r²SCAN+rVV10 gives B12Cs2I12 (R-3) a CBM effective mass of 1.20 mₑ.

r2SCAN meta-GGA gives O8PbRb2Se2 (R-3m) a CBM effective mass of 0.63 mₑ.

r²SCAN+rVV10 gives C13H20O4 (C2) a CBM effective mass of 16.00 mₑ.

r²SCAN+U gives MnNa4O6Te (C2) a CBM effective mass of 0.45 mₑ.

r²SCAN+U gives NaNiF3 (Pnma) a CBM effective mass of 5.70 mₑ.

r2SCAN meta-GGA predicts that BaSr3Ti4O12 (I4mm) has a CBM effective mass of 0.68 mₑ.

r2SCAN meta-GGA gives Ca4CdF10 (R-3m) a CBM effective mass of 0.93 mₑ.

r2SCAN meta-GGA predicts that As4Hg9O16 (R3c) has a CBM effective mass of 1.10 mₑ.